{"formula": "hafnium dioxide (HfO2)", "sg": "Pca21, orthorhombic", "case": "complex formed by a H interstitial defect and Sr on the Hf site, charge 0, spin 1/2, about C1 symmetry, nucleus: Sr with 7 O at 2.32 to 2.49 Å and 1 H at 2.41 Å, part of the defect, 2.32 Å from the atom with the most spin", "xc": "DD-PBE0 on HSE06 geometries", "remark": "this charge is never the stable one; the electron may be partly the host's own", "quadrupole coupling eQVzz/h of ⁸⁷Sr [MHz]": -71.3, "net spin on the atom (in its Voronoi cell) [electrons]": 0.023}
{"formula": "amorphous In-Ga mixed oxide with a molar In-to-Ga ratio of 3:1", "case": "Ga atom (bonded to 5 O; 2.88 Å from the defect) at interstitial H (charge -1; as H on metal; nearest metals Ga at 1.7 Å, In at 2.3 Å, Ga at 2.9 Å, Ga at 3.2 Å and In at 3.3 Å)", "xc": "r2SCAN meta-GGA", "remark": "such values missed their lab check; a learned potential made the glass; usually not the lowest form at this charge; the sign means little, as η is near 1", "quadrupole coupling C_Q of ⁷¹Ga [MHz]": -11.8, "field-gradient asymmetry η": 0.94}
{"formula": "bare Ir(111)", "case": "band of the C-C stretch of CH bonded to two C and Ir (mixed with the bend of CH bonded to two C and Ir; the highest in wavenumber of 3 such; one mode per cell) at the reacting site after the step RuCp2 → Ru(C5H5)* + C5H5*, 1.0 nm² cell", "xc": "r²SCAN+rVV10", "remark": "such values missed their lab check in r2SCAN+rVV10; the product may have lower forms", "harmonic wavenumber [cm-1]": 1314}
{"formula": "threefold-coordinated Ga with a dangling bond, bonded to two Sb and one O, near the interface of Al2O3 on the Ga-terminated GaSb(001) surface", "case": "0.2 Å into the GaSb from interface 1, the upper cation-terminated (001) face of GaSb against Al2O3, total charge 0, reaction: Ga• + H2O → Ga-OH + H", "xc": "RPBE", "remark": "one path at one site in one model; the released atom ends up bonded, not free; the reactants have a lower arrangement; the products have a lower arrangement; not checked against measurements", "reaction energy (final less initial state) [eV]": -0.16}
{"formula": "α-quartz SiO2(0001) surface with 9.7 geminal OH groups per nm²", "case": "etch step (*O)SiF3 + SF4(g) → *OSF3 + SiF4(g) (SF4 breaking the last Si-O back bond; once the site has reacted with 1 HF), A_cell = 1.44 nm²", "xc": "r²SCAN+rVV10", "length of the new O-S bond in the product [Å]": 1.70}
{"formula": "MoC", "sg": "P-6m2", "case": "Fe migration by the vacancy mechanism, on Mo's site, paired with a vacancy of Mo, rich limits set by the pure elements or spontaneous vacancies, ignoring other compounds", "xc": "RPBE on r²SCAN geometries", "remark": "the same calculation in r2SCAN missed its lab check; diffusion in real samples may be far faster", "activation energy of diffusion with equilibrium vacancies (Mo-rich) [eV]": 8.37, "activation energy of diffusion with equilibrium vacancies (C-rich) [eV]": 8.01}
{"formula": "amorphous Ga2O3", "case": "reaction Ga-O + HCl → Ga-Cl + H-O of one molecule with one Ga-O bond, at one 1.84 Å bond picked as typical, with the attacked Ga bonded to 4 O, and the leaving O to 3 Ga at angles of 114° and 114° to the bond", "xc": "r²SCAN+rVV10", "remark": "a learned potential made the glass", "calculated gap of the cell at Γ (before the molecule comes) [eV]": 2.53}
{"formula": "amorphous In-Ga mixed oxide with a molar In-to-Ga ratio of 1:2", "case": "Ga atom (bonded to 5 O; to 4 O without the defect; 3.21 Å from the defect) at an O vacancy (charge 0; the missing O was bonded to 3 Ga; nearest metals Ga at 1.5 Å, Ga at 1.5 Å, Ga at 2.4 Å, Ga at 3.0 Å and Ga at 3.0 Å)", "xc": "LAK on r²SCAN geometries", "remark": "such values missed their lab check; a learned potential made the glass", "quadrupole coupling C_Q of ⁷¹Ga [MHz]": -20.5}
{"formula": "bare In0.5Ga0.5As (110) substrate", "case": "C atom (bonded to 3 H and O) of intact adsorbed MeOH, adsorbate coverage of 0.69 per nm²", "xc": "r²SCAN+rVV10", "remark": "the alloy is an ordered stand-in", "bond length C-H [Å]": 1.09, "bond length C-O [Å]": 1.44, "height above the adsorbate-free surface's top heavy atom [Å]": 2.1}
{"formula": "single titanium adatom at the B-type step edge, with its triangular microfacet, on aluminum (111)", "xc": "r²SCAN+rVV10", "remark": "the adatom is metastable, as it's lower once it enters or rearranges the surface; functionals disagree on its spin", "energy at the step's foot relative to the terrace [eV]": -1.078}
{"formula": "amorphous In-Ga-Zn oxide (In:Ga:Zn = 3:1:2)", "case": "O atom (neighbours Ga at 1.89 Å (which has 5 O), In at 2.14 Å (6 O), In at 2.21 Å (6 O), In at 2.37 Å (5 O)), defect-free, quenched sample 7, 1 eV broadening, energy scale calibrated to ZnO's measured peak", "xc": "r²SCAN with a full core hole", "remark": "not checked against measurements; a learned potential made the glass", "peak cross-section of the O K-edge absorption (1st of 3 peaks) [Mb]": 1.02, "peak cross-section of the O K-edge absorption (2nd of 3 peaks) [Mb]": 0.60, "peak cross-section of the O K-edge absorption (3rd of 3 peaks) [Mb]": 0.85}
{"formula": "Al2O3 on the As-terminated (001) face of GaAs", "case": "As atom (bonded to 2 Ga at 2.48 to 2.54 Å and 1 As at 2.48 Å; 0.0 Å from the defect's centre; 1.2 Å into the GaAs from the interface) at an As dangling bond (backed by two Ga and one As) (charge -1; 1.2 Å into the GaAs from the interface) in a stack", "xc": "r²SCAN ΔSCF on HSE06 geometries", "remark": "atoms' shifts narrowly missed their lab check; one small model of the interface", "core-level As 3d binding-energy shift (relative to the mean line inside the GaAs without the defect) [eV]": -0.07}
{"formula": "m-zirconium oxide", "case": "complex formed by Nb on the Zr site and Cl on the O site, charge -1, spin 1/2, on the O site with 3 Zr at a mean 2.09 Å, about C1 symmetry, nucleus: Zr with 7 O at 2.11 to 2.31 Å, 3.02 Å from the atom with the most spin", "xc": "PBEsol on HSE06 geometries", "net spin on the atom (in its Voronoi cell) [electrons]": -0.004}
{"formula": "amorphous Al2O3 with 7.2 F per nm²", "case": "surface O atom (bonded to O and 3 Al; 3.6 Å below the adsorbate-free surface's top heavy atom) beside reacted F2 (split into 2 × F (on Al)), coverage 0.90 per nm²", "xc": "r²SCAN on r²SCAN+rVV10 geometries", "remark": "one small patch, and a learned potential made the glass; the surface is metastable, as it has a lower form; other products may be lower", "Bader charge of O (ground state) [e]": -0.92}
{"formula": "amorphous In-Zn mixed oxide with a molar In-to-Zn ratio of 2:1", "case": "O atom (of a hydroxyl; neighbours In at 2.25 Å (which has 6 O), In at 2.29 Å (6 O), In at 2.30 Å (6 O); H at 0.983 Å; 0.98 Å from the defect) at interstitial H (charge +1; as a hydroxyl; nearest metals Zn at 2.4 Å, In at 2.5 Å, In at 2.6 Å, In at 2.7 Å and Zn at 2.8 Å)", "xc": "HSE06 ΔSCF on r²SCAN geometries", "remark": "a learned potential made the glass; without the cell's charged background, about 0.2 eV higher per unit of positive charge", "core-level O 1s binding-energy shift (relative to its element's mean in the defect-free film) [eV]": 1.76}
{"formula": "O vacancy with 2 H atoms added near the interface of a HfO2/SiO2 gate stack on Si0.75Ge0.25(001) strained to Si", "case": "in amorphous SiO2, 2.8 Å from interface 1, where SiO2 meets the top (001) surface of Si0.75Ge0.25", "xc": "r2SCAN meta-GGA", "remark": "one site in one model; not checked against measurements", "binding energy (positive if bound) relative to 2 separate atoms of interstitial H 1.2 Å into the amorphous SiO2 (Fermi level at the VBM of Si0.75Ge0.25) [eV]": 2.58, "binding energy (positive if bound) relative to 2 separate atoms of interstitial H 1.2 Å into the amorphous SiO2 (Fermi level at mid-gap of Si0.75Ge0.25) [eV]": 2.01, "binding energy (positive if bound) relative to 2 separate atoms of interstitial H 1.2 Å into the amorphous SiO2 (Fermi level at the CBM of Si0.75Ge0.25) [eV]": 1.44}